{"formula": "monoclinic CdSnP2Se6", "sg": "P2_1", "xc": "r²SCAN", "calculated E_g [eV]": 1.79}
{"formula": "rhombohedral Pd3Tl2S2", "sg": "R-3m", "xc": "r²SCAN+rVV10", "smallest principal value of ħω_p [eV]": 2.85}